Calculated properties

ordered GaSb0.5As0.5 [Cm]; HSE06; alloy formation enthalpy from the P63mc parent compounds GaAs and GaSb: 33.79 meV per atom